| Compound | lab value | Theory | Remark | Result |
|---|---|---|---|---|
| Ag/InGaP₂(001) metal-semiconductor junction | - | r²SCAN with HSE06 band edges | this method failed a lab check: a barrier's change between two contacts on one III–V crystal; this method failed a lab check: a barrier's change between two nitrides or other such compounds on Si or Ge | electron barrier 0.919 eV; hole barrier 0.814 eV |
| Cd/CdS(101̄0) metal-semiconductor junction | - | r²SCAN with HSE06 band edges | this method failed a lab check: a barrier's change between two contacts on one III–V crystal; this method failed a lab check: a barrier's change between two nitrides or other such compounds on Si or Ge | electron barrier 0.344 eV; hole barrier 1.82 eV |
| Zr(0001)–ML PtSe₂ interface | - | r²SCAN+rVV10 with HSE06 band edges | the sheet didn't stay whole; this method failed a lab check: a barrier's change between two contacts, against spectra | electron barrier 1.24 eV; hole barrier 0.504 eV |
| Cr₂O₃(101̄1) with a ScSi(010) overlayer | - | r²SCAN+rVV10 with HSE06 band edges | this method failed a lab check: a barrier's change between two metals on one substrate | electron barrier 1.92 eV; hole barrier 2.62 eV |
| Fm-3m Th(111) on Pn-3m SiC2N4(111) | - | r²SCAN+rVV10 with HSE06 band edges | this method failed a lab check: a barrier's change between two metals on one substrate | electron barrier 2.04 eV; hole barrier 3.52 eV |
| AlScO₃/4H-SiC heterojunction | - | r²SCAN with hybrid band edges | a learned potential made the glass; this method failed a lab check: barrier for electrons | electron barrier 1.08 eV |
| Ni₂Ge/Ge(110) metal-semiconductor junction | - | r²SCAN with HSE06 band edges | - | electron barrier 0.660 eV; hole barrier -0.00750 eV |
| BeTe(110) with a TiTe₂(0001) overlayer | - | r²SCAN+rVV10 with HSE06 band edges | this method failed a lab check: a barrier's change between two metals on one substrate | electron barrier 1.76 eV; hole barrier 0.628 eV |
| Pt(111) on SiO2(0001) (quartz structure) | Pt on SiO2 (amorphous): Schottky barrier for electrons = 4.18 eV (film, 298 K, photoemission) | r²SCAN+rVV10 with HSE06 band edges | - | electron barrier 3.49 eV |
| Cu₂ZnSiTe₄(001) with an In(001) overlayer | - | r²SCAN+rVV10 with HSE06 band edges | this method failed a lab check: a barrier's change between two metals on one substrate | electron barrier 0.388 eV; hole barrier 0.490 eV |
| P6/mmm TaB2(10-11) on F-43m InP(110) | - | r²SCAN+rVV10 with HSE06 band edges | this method failed a lab check: a barrier's change between two metals on one substrate | electron barrier 0.416 eV; hole barrier 0.966 eV |
| Fm-3m Pd(100) on Pmc21 AlInN2(010) [wurtzite (10-10)] | - | r²SCAN+rVV10 with HSE06 band edges | this method failed a lab check: a barrier's change between two metals on one substrate | electron barrier 1.18 eV; hole barrier 1.33 eV |